DFT results

At the one-shot HSE06 on r2SCAN+rVV10 orbitals and geometries level, a freestanding (100)-oriented ZrO2 thin film 6 cation layers thick, cut from the ferroelectric orthorhombic Pca2_1 phase (c as the polar axis, uptake of 1 NH3 per surface in a 26 Å² cell) (remark: not checked against measurements; sensitive to the arrangement of H) shows an ionization potential change ΔI compared with the bare slab (bulk valence band top to vacuum level, both faces averaged) of -1.09 eV.
At the HSE06 on r2SCAN geometries level, an O atom (bonded to 2 In and 2 Zn; 2.54 Å from the defect) at an O vacancy (charge 0; the missing O was bonded to 2 In, 1 Ga and 1 Zn; nearest metals Ga at 1.5 Å, Zn at 2.2 Å, In at 2.3 Å, In at 2.8 Å and Ga at 3.3 Å) in non-crystalline InGaZnO4 formed by cooling at 270 kelvin per picosecond (remark: such values missed their lab check; a learned potential made the glass) shows a ¹⁷O quadrupole coupling C_Q (eQV_zz/h) of 5.03 MHz.
According to rev-vdW-DF2, B in place of one Si atom 2.5 Å below the Si-terminated tetragonal WSi2(112) surface has a perpendicular height of boron measured from the outermost atoms of the clean surface of -2.76 Å, a displacement Δr of B from its nominal lattice site of 0.45 Å, a closest boron–silicon contact distance of 2.19 Å, a closest boron–tungsten contact distance of 2.33 Å, a Bader charge on B of -0.72 e and a maximum atomic displacement d_max in the host of 0.63 Å.
At the rev-vdW-DF2 level, the reaction CH2CH* → CH2C* + H* on Rh(211) (remark: this method missed its lab check) shows an ETS − EIS, with the adsorbed reactant as initial state of 0.30 eV.
According to DD-RSH-CAM, an aluminum interstitial (Al_i) in alpha-SnO (remark: a lower state may be missing; a further charge may be stable; this method missed its lab check) has a highest stable charge q of 1 e and a q_min (lowest stable charge state) of 0.00 e.
At the DFT-PBEsol level, the monoclinic P21/c phase of HfO2 with 6.25% of its cations replaced by Al, one adjacent cation plane after another along the c axis of the polar phase, and 1.56% of its O atoms removed for charge neutrality (no external stress, supercell composition Hf30Al2O63) (remark: not checked against measurements) shows a shortest pseudocubic lattice parameter of 5.085 Å, an intermediate pseudocubic lattice parameter of 5.148 Å and a long-axis lattice parameter of the pseudocubic cell of 5.267 Å.
At the PBE0-D3(BJ) level, the gas-phase reaction WF5 + NH3 → WF4(NH2) + HF (remark: not checked against measurements) shows a ΔH_298K for the reaction of -25.8 kJ/mol and a reaction entropy at 298 K and 1 bar of -22 J/(mol K).
At the HSE06 ΔSCF level, an N atom (bonded to 3 Si at 1.68 to 1.71 Å; 3.6 Å into the amorphous Si3N4 from the interface at the N face (000-1) of GaN) in a stack of Si3N4 on the polar faces of GaN (remark: atoms' shifts narrowly missed their lab check; one small model of the interface; includes this model's interface dipole) shows a N 1s BE shift (reference: mean peak position inside the GaN) of -0.21 eV.